Simulation summary

compound  case  functional  remark  isotropic ⁸⁹Y hyperfine coupling a [MHz]  axial ⁸⁹Y hyperfine coupling b (A∥ = a + 2b) [MHz]
cubic yttrium oxide  complex formed by a vacancy on the O sublattice and a vacancy on the Y sublattice (V_O–V_Y), charge 0, spin 1/2, on the Y site with 6 O at a mean 2.28 Å, about C1 symmetry, nucleus: Y with 6 O at 2.19 to 2.32 Å, 2.28 Å from the atom with the most spin  DD-PBE0 on HSE06 geometries  this charge is never the stable one; the isotropic part lacks core polarization  7.62  0.20